Computed values

We ran vdW-DF3-opt2 on HfTaTeSSe2 [C2/m] (remark: doubtful: it includes the strain energy of another functional's geometry) and found that its heat of formation is -1.0 eV/atom.
When a two-dimensional (2D) nanosheet of SbSeCl [C2/m] (1 layer thick) is calculated with PBEsol+D3(BJ) (remark: doubtful: it includes the strain energy of another functional's geometry), the heat of formation is -0.5 eV/atom.